First-principles data

With r²SCAN, we obtain for CaMg2Pt [Cmcm] an electronic DOS in a window of about ±0.2 eV centered on the Fermi energy of 0.560 states/eV per atom.
Calculations on Zn2CdSeTe2 [P3m1, trigonal] (under uniaxial strain of -0.75% in the [11-20] direction) with HSE06 yield an average volume per atom of 28.9 A^3/atom.
With MVS, we obtain for Ga6PAs5 [C2, monoclinic] (remark: doubtful) a conduction-band effective mass of 0.39 m0.
Calculations on AgLi5O4 [C2/m, monoclinic] with PBEsol yield an average volume per atom of 10.1 A^3/atom.